We ran DFT-r2SCAN on rhombohedral Ga4Al2BP7 (space group R3m) and found that its hole effective mass (harmonic mean over directions) is 0.279 m₀. When tetragonal Ag2ZnSiTe4 (space group I-4) is calculated with r2SCAN+D4, the hole effective mass (harmonic mean over directions) is 0.240 m₀.